Computed values

| formula | symmetry | system | method | remark | result |
|---|---|---|---|---|---|
| indium gallium phosphide InGa₂P₃ | P3m1, No. 156 | +1% biaxial strain in the (0001) plane | PBEsol | without LO-TO splitting | highest Γ-point phonon frequency 365 cm^-1 |
| Sn₂Ge₅Pb | P3m1, No. 156 | - | MS2 | - | cell volume per atom 27.7 Å³/atom |
| sodium tantalum niobium oxide Na₂TaNbO₆ | P4/mmm, No. 123 | - | PBE | doubtful: it includes the strain energy of another functional's geometry | enthalpy of formation -2.55 eV per atom |
| hafnium tin platinum selenide HfSnPtSe₆ | P3m1, No. 156 | +2% uniaxial strain along [1-100], other dimensions held | PBE+D3(BJ) | - | strain energy E_s 3.420 meV/atom; σ_uniaxial (tensile > 0) 2.391 GPa |